First-principles data

PdNi2Al in #123
functional: HSE06
frequency of the lowest Γ-point optical mode (negative values denote imaginary frequencies): 153.4 cm⁻¹

MoPt in Pmma, -2.4% biaxial strain in the (010) plane
functional: LDA
frequency of the lowest Γ-point optical mode (negative values denote imaginary frequencies): 97.44 cm⁻¹

WPt2Ni in #47
functional: PBEsol
frequency of the lowest Γ-point optical mode (negative values denote imaginary frequencies): 100.0 cm⁻¹
EPC constant λ: 0.279
conduction-electron mean free path at 300 K: 8.802 nm

Zr4CN in #65
functional: r²SCAN
frequency of the lowest Γ-point optical mode (negative values denote imaginary frequencies): 70.32 cm⁻¹

Ti4WRu3 in #123
functional: PBEsol
frequency of the lowest Γ-point optical mode (negative values denote imaginary frequencies): 77.89 cm⁻¹

Y2AlSi2 in Immm, +0.5% biaxial strain in the (001) plane
functional: PET-OMAD-S (machine-learned potential)
frequency of the lowest Γ-point optical mode (negative values denote imaginary frequencies): 140.4 cm⁻¹

PtMn in #166
functional: r²SCAN
remark: not the ground state; doubtful
frequency of the lowest Γ-point optical mode (negative values denote imaginary frequencies): 54.23 cm⁻¹

Be2HgZnTe4 in #25
functional: r²SCAN
frequency of the lowest Γ-point optical mode (negative values denote imaginary frequencies): 33.02 cm⁻¹

B4AlSb3As2 in #44
functional: PBEsol
frequency of the lowest Γ-point optical mode (negative values denote imaginary frequencies): 60.25 cm⁻¹

TiS in #109
functional: PBEsol
frequency of the lowest Γ-point optical mode (negative values denote imaginary frequencies): 216.8 cm⁻¹

HfNb2S6 in P-31m
functional: LDA
frequency of the lowest Γ-point optical mode (negative values denote imaginary frequencies): 100.2 cm⁻¹

TlHBr in #71
functional: PBEsol
remark: doubtful
frequency of the lowest Γ-point optical mode (negative values denote imaginary frequencies): -166.5 cm⁻¹